Calculated properties

PET-OMat-S (machine-learned potential) gives Mo$_{3}$Cr$_{2}$ (P4/mmm, no. 123) (remark: without LO-TO splitting) a highest Γ-point phonon frequency of 295 1/cm.